{"compound": "As2Ti6Zn", "space_group": "No. 189", "method": "LDA", "density of states N(E) averaged over approximately EF ± 0.2 eV [states/eV per atom]": 0.686}
{"compound": "PdNi8", "space_group": "I4/mmm", "method": "vdW-DF2", "density of states N(E) averaged over approximately EF ± 0.2 eV [states/eV per atom]": 1.796, "DOS spin polarization near EF [%]": -80.97, "largest on-site spin moment [Bohr magnetons]": 0.664}
{"compound": "Au5Ca", "space_group": "No. 216", "method": "LDA", "density of states N(E) averaged over approximately EF ± 0.2 eV [states/eV per atom]": 0.322}
{"compound": "Au4MgY", "space_group": "No. 216", "method": "HSE12s", "density of states N(E) averaged over approximately EF ± 0.2 eV [states/eV per atom]": 0.500}
{"compound": "RuTa2", "space_group": "No. 139", "method": "BLYP", "density of states N(E) averaged over approximately EF ± 0.2 eV [states/eV per atom]": 0.953, "mean Fermi speed [10⁵ m/s]": 3.690, "isotropically averaged Drude plasma energy [eV]": 5.428, "intraband plasma energy for polarisation parallel to the basal plane [eV]": 5.810, "ħω_p,c [eV]": 4.568, "ρ0λ averaged over transport directions [10⁻¹⁶ Ω m²]": 8.357}
{"compound": "AlMoNbTi", "space_group": "No. 99", "method": "PBEsol", "density of states N(E) averaged over approximately EF ± 0.2 eV [states/eV per atom]": 0.486, "mean Fermi speed [10⁵ m/s]": 2.936, "Voigt–Reuss–Hill shear modulus [GPa]": 75.50, "Hill Young's modulus EH [GPa]": 196.3, "elastic constant C11 [GPa]": 275.8, "elastic constant C12 [GPa]": 115.0}
{"compound": "ordered InAs0.4Sb0.6", "space_group": "No. 160", "method": "PBEsol", "density of states N(E) averaged over approximately EF ± 0.2 eV [states/eV per atom]": 0.047, "Voigt–Reuss–Hill shear modulus [GPa]": 21.79, "Hill Young's modulus EH [GPa]": 56.60, "elastic constant C11 [GPa]": 79.45, "elastic constant C12 [GPa]": 32.55, "elastic constant C13 [GPa]": 27.59}
{"compound": "CHfN2Ti2", "space_group": "No. 139", "method": "LDA", "density of states N(E) averaged over approximately EF ± 0.2 eV [states/eV per atom]": 0.361}